Computed values

r2SCAN meta-GGA gives a (101) slab of HfCoP in Pnma (spin-unpolarized) a work function φ of 3.56 eV.

r2SCAN meta-GGA predicts that a (310) slab of Y2CrB6 in Pbam has a work function φ of 3.87 eV.